Simulation summary

Calculations on 15R-ZnS (temperature: 500) with HSE06 hybrid DFT yield a lattice thermal conductivity along c at 500 K by the Boltzmann equation in HSE06 of 15.04 W/(m K).